DFT results

DFT (r2SCAN) predicts that Li2EuGeS4 [I-42m] has a net magnetic moment μ of 0.9 μ_B/atom.

DFT (PBEsol) predicts that KNa2Cl3 [P-3m1] has a lattice parameter along the a axis of 4.096 angstrom, a c-axis lattice parameter of 10.13 angstrom, a ρ of 2.159 g/cc and a mean nearest-neighbor separation of 2.872 angstrom.

DFT (PBEsol) predicts that Pt2Mg4YSr [Amm2] (-2% uniaxial strain parallel to [100]) has a density of states within about 0.2 eV of the Fermi energy of 0.595 states/eV per atom, an E_strain of 1.691 meV atom⁻¹ and a σ_uniaxial (tensile > 0) of -1.206 GPa.

DFT (PBEsol) gives AlCu8 [I4/mmm] an incompressibility of 161 GPa.

DFT (r2SCAN) predicts that PtRu7 [P4/mmm] has a density of states within about 0.2 eV of the Fermi energy of 0.981 states/eV per atom.

DFT (PBEsol) predicts that NiCoTi2 [I4/mmm] (lattice parameters set to Ti2CoAl values) has a mean nearest-neighbor separation of 2.529 angstrom and a ⟨d⟩ from the Ni site to its 4 NNs of 2.624 angstrom.

DFT (PBEsol) gives Al3Np [Pm-3m] (+3% uniaxial strain parallel to [110]) (remark: not the ground state) a min. optical phonon freq. at Γ (imag. as negative) of 170.6 cm⁻¹.

DFT (PBEsol) gives Pt5Rh [Cmmm] (remark: without LO-TO splitting) a highest Γ-point phonon frequency of 206 cm⁻¹.

DFT (PBEsol) predicts that InCd2NaS4 [Cm] has a median photon energy of the optical transitions of 5.440 eV.

DFT (PBEsol) predicts that IrAsTe [Pca21] (-2.25% uniaxial strain parallel to [010]) has a CBM effective mass of 0.64 m_e.

DFT (PBEsol) gives Hg2GeSe4 [I-42m] a threshold energy for strong absorption (10 per micrometer) of 1.817 eV, a reflectance R at λ = 589 nm of 38.59 %, a 589 nm refractive index of 3.929, a k at 589 nm of 1.138, a 193 nm refractive index of 1.886 and a k at 193 nm of 1.953.

DFT-LDA predicts that LiN3 [R-3m] (+2.25% shear, axes [0001] and [1-100]) has a calculated smallest valence-to-conduction band gap at the same k-point of 3.986 eV.

DFT (r2SCAN) predicts that Ge4Si5C3 [P3m1] has a lattice parameter along the a axis of 3.534 angstrom, a c-axis lattice parameter of 17.64 angstrom, a ρ of 4.066 g/cc, a mean nearest-neighbor separation of 2.072 angstrom, a shortest C–neighbor distance in the first coordination shell of 1.886 angstrom and a largest C–ligand distance in the first coordination shell of 2.137 angstrom.

optB88-vdW gives Bi2SnCd [Pmmn] (lattice parameters set to HgSnBi2 values) a density of states within about 0.2 eV of the Fermi energy of 0.481 states/eV per atom.

DFT (PBEsol) gives Zn4Au5Ge [P4/mmm] (at p = 16 GPa) a volume of 14 Å³ per atom.

DFT (r2SCAN) gives Ga4Ti2Hf [Immm] (at p = 8 GPa) a largest Hf–ligand distance in the first coordination shell of 3.100 angstrom and a ΔV/V0 of -5.543 %.

DFT (r2SCAN) gives Al3Ga3N5P [Pmm2] (-1% uniaxial strain parallel to [010]) (remark: doubtful: the average over energy may be far from the value at the Fermi level itself, and can even change the other way) a density of states within about 0.4 eV of the Fermi energy of 0.032 states/eV per atom.

DFT-LDA gives RuHfK2O6 [Fm-3m] a net magnetic moment μ of 0.0 μ_B/atom.

DFT (r2SCAN) predicts that Ta4WCrZr2C8 [P-1] has a volume of 11 Å³ per atom.

hybrid DFT (HSE06) predicts that SnTe2 [P63/mmc] (remark: doubtful: it includes the strain energy of another functional's geometry) has an energy relative to the pyrite phase of 117.0 meV atom⁻¹.

hybrid DFT (HSE06) predicts that NpTe2 [P4/nmm] has a density of states within about 0.2 eV of the Fermi energy of 0.182 states/eV per atom, a spin polarization near the Fermi level of 22.96 % and a highest spin moment of any atom of 3.848 μB.

hybrid DFT (HSE06) predicts that Re4Ta3Si [Pmmm] (remark: doubtful: it includes the strain energy of another functional's geometry) has a heat of formation of -0.5 eV atom⁻¹.

DFT (PBEsol) predicts that ferroelectric NbLiO3 has a min. optical phonon freq. at Γ (imag. as negative) of 148.5 cm⁻¹, a direction-averaged optical dielectric constant of 5.483, a direction-averaged n(0) of 2.342 and a Δn (ne − no) of -0.036. In the lab, NbLiO3 (R3c) shows an electronic permittivity of 4.5 (single crystal, at 1060 nm, square of refractive index at 1.06 um), a refractive index of 2.286 (single crystal, n0) and a size of the birefringence of 0.0919 (single crystal, at 600 nm).

DFT (r2SCAN) predicts that GaPd2SrP [I4mm] has a volume of 19 Å³ per atom.